## C4Hf3Zr in #123
r²SCAN results
volume: 12.6 Å3/atom

## S8VZr3 in #166
rVV10 results
volume: 22.4 Å3/atom

## BHf4In2N in #164
r²SCAN results
volume: 17.8 Å3/atom

## AsB2P in #115
HSE results
volume: 12.5 Å3/atom

## Ag3AuGeSb3 in P4/mmm
r²SCAN results
volume: 22.7 Å3/atom

## AgCo2 in #164
EAM (force field) results
volume: 13.3 Å3/atom

## BiO7SbSi2 in #5
BEEF-vdW results
volume: 14.2 Å3/atom

## Cu2FePt3 in #65
EAM (force field) results
volume: 12.8 Å3/atom

## Ag11CuTi4 in #221
GGA-PBEsol results
volume: 16.2 Å3/atom

## O8SnZr3 in #71
rigid-ion Morse (force field) results
volume: 12.6 Å3/atom

## Ba4Zn in I4/m
GGA-PBEsol results
volume: 46.1 Å3/atom

## Ir2CoPt in R3m
GGA-PBEsol results
volume: 13.5 Å3/atom

## CoS3V in #11
SevenNet-0 (machine-learned potential) results
volume: 15.1 Å3/atom

## Ge3As2Sb in C2/m
HSE06+D3 results
volume: 25.4 Å3/atom

## Ni2SnY2 in #127
SevenNet-l3i5 (machine-learned potential) results
volume: 20.2 Å3/atom

## Cu4Mg5Pd in #123
GGA-PBEsol results
volume: 15.2 Å3/atom

## Sn5S6 in C2/m
r²SCAN+rVV10 results
volume: 25.9 Å3/atom

## Ga2SiTe in #122
MS-PBEl results
volume: 26.1 Å3/atom

## BaMgS2 in #62
GGA-PBEsol results
volume: 25.3 Å3/atom

## BGaN2 in #156
r²SCAN results
volume: 8.6 Å3/atom

## Ba2IrAuGe in P4/nmm
PET-MAD-S 1.6 (machine-learned potential) results
volume: 30.7 Å3/atom

## Cl6NaTl2Y in #148
PET-OMat-S (machine-learned potential) results
volume: 30.8 Å3/atom

## AgSScSe2Sr in #63
r²SCAN+D3(BJ)-ATM results
volume: 22.7 Å3/atom

## BiTe4Tl5 in #12
r²SCAN results
volume: 36.8 Å3/atom

## GaIr2Ti in #139
r²SCAN+SOC results
volume: 14.3 Å3/atom

## Cd2SSe in #59
PET-OMAD-S (machine-learned potential) results
volume: 21.0 Å3/atom

## K4PbSe2SnTe2 in #6
GGA-PBEsol results
volume: 39.2 Å3/atom

## F8MgSrZn2 in #65
r²SCAN+D3(BJ)+SOC results
volume: 12.9 Å3/atom

## pyrite-type CdSe2 in #205
MACE-MPA-0 (machine-learned potential) results
volume: 25.8 Å3/atom

## AgGe3Rh2Sc3 in #38
SevenNet-l3i5 (machine-learned potential) results
volume: 17.4 Å3/atom

## AlInSe2 in #2
GGA-PBEsol results
volume: 25.9 Å3/atom

## CuHf5Rh4 in #123
r²SCAN results
volume: 17.1 Å3/atom